First-principles data

Crystal  Case  Theory  Remark  Result
low-density non-crystalline InGaZnO$_{4}$ (mass density 5.53 g/cm³)  O atom (of a hydroxyl; neighbours In at 2.19 Å (which has 6 O), In at 2.20 Å (6 O); H at 0.965 Å; 0.97 Å from the defect) at interstitial H (charge +1; as a hydroxyl; nearest metals In at 2.7 Å, In at 2.7 Å, Ga at 2.9 Å, In at 3.6 Å and Ga at 4.0 Å), 1 eV broadening, energies calibrated against the measured ZnO peak  r²SCAN with a full core hole  not checked against measurements; a learned potential made the glass  O K-edge absorption cross section at the 1st of 3 peaks 1.43 Mb; absolute height of the 2nd of 3 peaks in the oxygen K-edge absorption spectrum 0.65 Mb; O K-edge absorption cross section at the 3rd of 3 peaks 0.70 Mb
amorphous multicomponent oxide with In, Ga and Zn cations in a mole ratio of 1:1:4  O atom (neighbours Zn at 1.84 Å (which has 4 O), Zn at 1.97 Å (4 O), In at 2.05 Å (5 O)), non-defective cell, melt-quench realization 3, spectrum broadened by 1 eV, photon energies calibrated using the experimental ZnO peak  r²SCAN with half a core hole  not checked against measurements; a learned potential made the glass  O K-edge absorption cross section at the 1st of 3 peaks 0.86 Mb; absolute height of the 2nd of 3 peaks in the oxygen K-edge absorption spectrum 0.81 Mb; O K-edge absorption cross section at the 3rd of 3 peaks 0.47 Mb
amorphous In-Ga-Zn oxide (In:Ga:Zn = 5:1:3)  O atom (neighbours Ga at 1.86 Å (which has 4 O), Zn at 1.90 Å (4 O), Zn at 1.94 Å (4 O)), defect-free, quenched sample 2, 1 eV broadening, energy scale calibrated to ZnO's measured peak  r²SCAN with half a core hole  not checked against measurements; a learned potential made the glass  O K-edge absorption cross section at the 1st of 3 peaks 0.94 Mb; absolute height of the 2nd of 3 peaks in the oxygen K-edge absorption spectrum 1.18 Mb; O K-edge absorption cross section at the 3rd of 3 peaks 0.49 Mb
amorphous In-Ga-Zn oxide (In:Ga:Zn = 1:3:2)  O atom (neighbours Ga at 1.87 Å (which has 4 O), Ga at 1.88 Å (4 O), Ga at 2.04 Å (5 O)), defect-free, quenched sample 2, 1 eV broadening, energy scale calibrated to ZnO's measured peak  r²SCAN with half a core hole  not checked against measurements; a learned potential made the glass  O K-edge absorption cross section at the 1st of 2 peaks 1.48 Mb; absolute height of the 2nd of 2 peaks in the oxygen K-edge absorption spectrum 0.60 Mb
amorphous multicomponent oxide with In, Ga and Zn cations in a mole ratio of 2:1:2  O atom (of a hydroxyl; neighbours In at 2.12 Å (which has 6 O), Zn at 2.15 Å (5 O), In at 2.34 Å (6 O); H at 1.005 Å; 1.0 Å from the defect) at interstitial H (charge +1; as a hydroxyl; nearest metals In at 2.5 Å, In at 2.7 Å, In at 2.8 Å, Zn at 2.8 Å and In at 2.9 Å), 1 eV broadening, energies calibrated against the measured ZnO peak  LAK with a full core hole on r²SCAN geometries  not checked against measurements; a learned potential made the glass; includes a lasting rearrangement of the glass  O K-edge absorption cross section at the 1st of 3 peaks 0.62 Mb; absolute height of the 2nd of 3 peaks in the oxygen K-edge absorption spectrum 0.93 Mb; O K-edge absorption cross section at the 3rd of 3 peaks 0.99 Mb
amorphous multicomponent oxide with In, Ga and Zn cations in a mole ratio of 2:1:1  O atom (neighbours Zn at 2.00 Å (which has 3 O), In at 2.06 Å (5 O), In at 2.11 Å (5 O); 2.92 Å from the defect) at an O vacancy (charge 0; the missing O was bonded to 3 In and 1 Zn; nearest metals Zn at 1.8 Å, In at 1.9 Å, In at 2.1 Å, In at 2.2 Å and In at 3.6 Å), 1 eV broadening, energies calibrated against the measured ZnO peak  r²SCAN with half a core hole  not checked against measurements; a learned potential made the glass; includes a lasting rearrangement of the glass  O K-edge absorption cross section at the 1st of 3 peaks 0.82 Mb; absolute height of the 2nd of 3 peaks in the oxygen K-edge absorption spectrum 0.88 Mb; O K-edge absorption cross section at the 3rd of 3 peaks 0.54 Mb
amorphous In-Ga-Zn oxide (In:Ga:Zn = 3:1:2)  O atom (neighbours Ga at 1.90 Å (which has 5 O), In at 2.04 Å (5 O), In at 2.20 Å (6 O)), defect-free, quenched sample 2, 1 eV broadening, energy scale calibrated to ZnO's measured peak  r²SCAN with half a core hole  not checked against measurements; a learned potential made the glass  σ$_{peak}$ of the O K-edge absorption (single peak) 1.33 Mb
a-In-Ga-O (cation ratio In:Ga = 1:1)  O atom (neighbours Ga at 1.84 Å (which has 5 O), In at 2.10 Å (5 O), In at 2.14 Å (6 O)), non-defective cell, melt-quench realization 2, spectrum broadened by 1 eV, photon energies calibrated using the experimental ZnO peak  LAK with a full core hole on r²SCAN geometries  not checked against measurements; a learned potential made the glass  O K-edge absorption cross section at the 1st of 2 peaks 1.24 Mb; absolute height of the 2nd of 2 peaks in the oxygen K-edge absorption spectrum 0.83 Mb
a-In-Zn-O (cation ratio In:Zn = 1:3)  O atom (neighbours In at 2.16 Å (which has 6 O), In at 2.16 Å (6 O), In at 2.18 Å (5 O), In at 2.32 Å (6 O)), non-defective cell, melt-quench realization 1, spectrum broadened by 1 eV, photon energies calibrated using the experimental ZnO peak  r²SCAN with half a core hole  not checked against measurements; a learned potential made the glass  O K-edge absorption cross section at the 1st of 2 peaks 1.11 Mb; absolute height of the 2nd of 2 peaks in the oxygen K-edge absorption spectrum 0.93 Mb
amorphous multicomponent oxide with In, Ga and Zn cations in a mole ratio of 2:2:1  O atom (neighbours Ga at 1.86 Å (which has 4 O), Zn at 2.01 Å (4 O), In at 2.11 Å (6 O)), non-defective cell, melt-quench realization 2, spectrum broadened by 1 eV, photon energies calibrated using the experimental ZnO peak  LAK with a full core hole on r²SCAN geometries  not checked against measurements; a learned potential made the glass  O K-edge absorption cross section at the 1st of 3 peaks 0.97 Mb; absolute height of the 2nd of 3 peaks in the oxygen K-edge absorption spectrum 0.91 Mb; O K-edge absorption cross section at the 3rd of 3 peaks 0.71 Mb
a-In-Ga-O (cation ratio In:Ga = 3:1)  O atom (of a hydroxyl; neighbours In at 2.22 Å (which has 6 O), In at 2.26 Å (6 O), In at 2.60 Å (7 O); H at 0.975 Å; 0.97 Å from the defect) at interstitial H (charge +1; as a hydroxyl; nearest metals In at 2.6 Å, In at 2.7 Å, In at 2.8 Å, Ga at 2.9 Å and In at 3.5 Å), 1 eV broadening, energies calibrated against the measured ZnO peak  r²SCAN with a full core hole  not checked against measurements; a learned potential made the glass  O K-edge absorption cross section at the 1st of 2 peaks 1.28 Mb; absolute height of the 2nd of 2 peaks in the oxygen K-edge absorption spectrum 1.02 Mb
amorphous multicomponent oxide with In, Ga and Zn cations in a mole ratio of 10:1:1  O atom (of a hydroxyl; neighbours In at 2.10 Å (which has 6 O), In at 2.20 Å (6 O), In at 2.27 Å (6 O); H at 1.037 Å; 1.04 Å from the defect) at interstitial H (charge +1; as a hydroxyl; nearest metals In at 2.5 Å, In at 2.6 Å, In at 2.8 Å, In at 2.9 Å and In at 2.9 Å), 1 eV broadening, energies calibrated against the measured ZnO peak  LAK with a full core hole on r²SCAN geometries  not checked against measurements; a learned potential made the glass; the structure isn't a minimum in HSE06; includes a lasting rearrangement of the glass  O K-edge absorption cross section at the 1st of 2 peaks 0.59 Mb; absolute height of the 2nd of 2 peaks in the oxygen K-edge absorption spectrum 1.46 Mb
amorphous multicomponent oxide with In, Ga and Zn cations in a mole ratio of 5:1:6  O atom (neighbours Zn at 1.95 Å (which has 4 O), Zn at 2.03 Å (4 O), Zn at 2.10 Å (4 O), In at 2.12 Å (4 O); 2.12 Å from the defect) at an O vacancy (charge +2; the missing O was bonded to 2 In and 2 Zn; nearest metals Zn at 2.0 Å, Zn at 2.4 Å, In at 2.4 Å, In at 2.7 Å and Zn at 3.0 Å), 1 eV broadening, energies calibrated against the measured ZnO peak  r²SCAN with a full core hole  not checked against measurements; a learned potential made the glass  O K-edge absorption cross section at the 1st of 4 peaks 0.81 Mb; absolute height of the 2nd of 4 peaks in the oxygen K-edge absorption spectrum 0.91 Mb; O K-edge absorption cross section at the 3rd of 4 peaks 0.77 Mb; σ$_{peak}$ (O K-edge, peak 4 of 4) 0.55 Mb
amorphous Ga$_{2}$O$_{3}$  O atom (of a hydroxyl; neighbours Ga at 1.90 Å (which has 5 O), Ga at 2.01 Å (6 O); H at 0.969 Å; 0.97 Å from the defect) at interstitial H (charge +1; as a hydroxyl; nearest metals Ga at 2.3 Å, Ga at 2.6 Å, Ga at 2.7 Å, Ga at 2.8 Å and Ga at 2.9 Å), 1 eV broadening, energies calibrated against the measured ZnO peak  LAK with a full core hole on r²SCAN geometries  not checked against measurements; a learned potential made the glass; includes a lasting rearrangement of the glass  O K-edge absorption cross section at the 1st of 2 peaks 1.39 Mb; absolute height of the 2nd of 2 peaks in the oxygen K-edge absorption spectrum 0.74 Mb
amorphous In-Ga-Zn oxide (In:Ga:Zn = 4:1:1)  O atom (neighbours In at 2.06 Å (which has 5 O), In at 2.12 Å (5 O), In at 2.14 Å (5 O); 2.24 Å from the defect) at an O vacancy (charge +2; the missing O was bonded to 4 In; nearest metals In at 2.3 Å, In at 2.3 Å, In at 2.5 Å, In at 2.6 Å and Ga at 3.7 Å), 1 eV broadening, energy scale calibrated to ZnO's measured peak  r²SCAN with a full core hole  not checked against measurements; a learned potential made the glass  O K-edge absorption cross section at the 1st of 3 peaks 1.15 Mb; absolute height of the 2nd of 3 peaks in the oxygen K-edge absorption spectrum 0.69 Mb; O K-edge absorption cross section at the 3rd of 3 peaks 0.52 Mb
amorphous In$_{2}$O$_{3}$  O atom (neighbours In at 2.05 Å (which has 4 O), In at 2.07 Å (5 O), In at 2.08 Å (5 O)), non-defective cell, melt-quench realization 2, spectrum broadened by 1 eV, photon energies calibrated using the experimental ZnO peak  r²SCAN with half a core hole  not checked against measurements; a learned potential made the glass  O K-edge absorption cross section at the 1st of 2 peaks 1.06 Mb; absolute height of the 2nd of 2 peaks in the oxygen K-edge absorption spectrum 0.92 Mb
amorphous In-Zn oxide (In:Zn = 1:1)  O atom (neighbours Zn at 1.98 Å (which has 5 O), Zn at 2.05 Å (4 O), In at 2.08 Å (6 O), In at 2.11 Å (5 O)), defect-free, quenched sample 2, 1 eV broadening, energy scale calibrated to ZnO's measured peak  r²SCAN with half a core hole  not checked against measurements; a learned potential made the glass  O K-edge absorption cross section at the 1st of 3 peaks 0.76 Mb; absolute height of the 2nd of 3 peaks in the oxygen K-edge absorption spectrum 0.72 Mb; O K-edge absorption cross section at the 3rd of 3 peaks 1.28 Mb
amorphous multicomponent oxide with In, Ga and Zn cations in a mole ratio of 4:2:3  O atom (neighbours Zn at 1.89 Å (which has 4 O), In at 2.04 Å (5 O), In at 2.05 Å (5 O)), non-defective cell, melt-quench realization 3, spectrum broadened by 1 eV, photon energies calibrated using the experimental ZnO peak  r²SCAN with a full core hole  not checked against measurements; a learned potential made the glass  O K-edge absorption cross section at the 1st of 4 peaks 0.78 Mb; absolute height of the 2nd of 4 peaks in the oxygen K-edge absorption spectrum 0.85 Mb; O K-edge absorption cross section at the 3rd of 4 peaks 0.71 Mb; σ$_{peak}$ (O K-edge, peak 4 of 4) 0.38 Mb
amorphous In-Ga-Zn oxide (In:Ga:Zn = 1:1:2)  O atom (neighbours Ga at 1.82 Å (which has 4 O), Zn at 1.92 Å (4 O), Zn at 1.95 Å (3 O); 3.47 Å from the defect) at an O vacancy (charge 0; the missing O was bonded to 2 In and 2 Zn; nearest metals Zn at 1.7 Å, In at 2.2 Å, In at 2.6 Å, Zn at 3.0 Å and Ga at 3.1 Å), 1 eV broadening, energy scale calibrated to ZnO's measured peak  r²SCAN with half a core hole  not checked against measurements; a learned potential made the glass  O K-edge absorption cross section at the 1st of 2 peaks 1.18 Mb; absolute height of the 2nd of 2 peaks in the oxygen K-edge absorption spectrum 0.49 Mb